First-principles data

[Boltzmann equation in r2SCAN, with Al's mass set to 52] Al₂SiO₅ [I4₁/amd], temperature: 600, mass of: Al, mass: 52.0: average lattice thermal conductivity at 600 K (BTE, r2SCAN) with the atomic mass of one element changed = 7.02 W/m-K, lattice thermal conductivity along the most conductive direction at 600 K (BTE, r2SCAN, atomic mass of one element changed) = 8.66 W/m-K, lattice thermal conductivity along the least conductive direction at 600 K (BTE, r2SCAN, one element's atomic mass modified) = 3.72 W/m-K, κ_lat anisotropy ratio (max/min) at 600 K from the r2SCAN phonon BTE with mass substitution on a single element = 2.33, κ_lat (avg., isotopically pure, 600 K, r2SCAN-BTE, mass of one element modified) = 7.02 W/m-K, mean phonon Γ/ω at 600 K (r2SCAN BTE, atomic mass of one species altered) = 3.82 %